First-principles data

We ran DFT-r2SCAN on orthorhombic ScZrPtZn (space group Pmmm, No. 47) and found that its Bader partial charge averaged over Sc sites is 1.57 e, its Bader partial charge averaged over Zr sites is 1.52 e, its Bader partial charge averaged over Pt sites is -2.15 e and its Bader partial charge averaged over Zn sites is -0.93 e. We ran DFT-r2SCAN on Ca2RhGe2 (space group P4/mbm) and found that its DOS(E<sub>F</sub>) is 0.35 per eV per atom. We ran DFT-r2SCAN on the 119Sn Mössbauer effect in tetragonal RhPt<sub>12</sub>Sn<sub>3</sub> (space group P4/mmm, No. 123) and found that its average isomer shift relative to CaSnO<sub>3</sub> or SnO<sub>2</sub> is 1.35 mm/s. When hexagonal La<sub>3</sub>RhIr<sub>2</sub>Sn<sub>3</sub> (space group P-62m, No. 189) is calculated with DFT-r2SCAN, the compression modulus is 108 GPa. We ran DFT-r2SCAN on monoclinic Hf<sub>4</sub>CoCuAs<sub>2</sub> (space group Pm, No. 6) and found that its maximum ρλ over the transport axes is 64.0 ×10⁻¹⁶ Ω m². We ran DFT-r2SCAN on orthorhombic LaScIr (space group Pnma, No. 62) and found that its L* (CIELAB colour) is 73, its colour parameter a* is 0.00, its CIELAB b* is 3 and its colour coordinate C* (CIELAB) is 3. When tetragonal Al<sub>2</sub>TeO<sub>6</sub> (space group P4<sub>2</sub>/mnm, No. 136) is calculated with r²SCAN shifted to the HSE06 gap, the n<sub>o</sub>(589 nm) is 1.84 and the real part of the refractive index for E ∥ c at 589 nm is 1.91. When orthorhombic Sc<sub>4</sub>AsP<sub>2</sub> (space group Cmcm, No. 63) is calculated with DFT-r2SCAN, the Sc 3d contribution to N(E<sub>F</sub>) in states per eV per Sc atom is 0.71, the As 4s contribution to N(E<sub>F</sub>) in states per eV per As atom is 0.003, the As 4p contribution to N(E<sub>F</sub>) in states per eV per As atom is 0.043 and the P 3p contribution to N(E<sub>F</sub>) in states per eV per P atom is 0.043. When La5Co2Zn2 (space group Cmce) is calculated with DFT-r2SCAN, the maximum ρλ over the transport axes is 31.3 ×10⁻¹⁶ Ω m². We ran r²SCAN+rVV10 on monoclinic PdSb<sub>3</sub>Se<sub>6</sub> (space group P2<sub>1</sub>/m, No. 11) and found that its Pd 4d contribution to N(E<sub>F</sub>) in states per eV per Pd atom is 0.56, its Sb 5s contribution to N(E<sub>F</sub>) in states per eV per Sb atom is 0.015, its Sb 5p contribution to N(E<sub>F</sub>) in states per eV per Sb atom is 0.11 and its Se 4p contribution to N(E<sub>F</sub>) in states per eV per Se atom is 0.20. We ran r²SCAN+U on monoclinic Cs<sub>3</sub>Tl<sub>2</sub>PuO<sub>6</sub> (space group C2/m, No. 12) and found that its Bader partial charge averaged over Cs sites is 0.83 e, its Bader partial charge averaged over Tl sites is 0.69 e, its Bader partial charge averaged over Pu sites is 2.70 e and its Bader partial charge averaged over O sites is -1.09 e. When trigonal Mg<sub>2</sub>Al<sub>2</sub>Te<sub>5</sub> (space group P-3m1, No. 164) is calculated with r²SCAN+rVV10, the energy above the ground-state hull is 32 meV atom⁻¹, the energy of cohesion is 3.36 eV per atom, the volumetric mass density is 4.58 g/cm³ and the ΔH<sub>f</sub> (incl. SOC) is -0.723 eV per atom.